Simulation summary

optB88-vdW//rev-vdW-DF2 gives the reaction AlH(dmap)* → Al(dmap)* + H* on Al-terminated θ-CuAl2(001) (dmap: 1-dimethylamino-2-propoxide) (remark: this method puts whole depositions too far uphill) a reaction energy at infinite separation of the adsorbed species of 0.36 eV.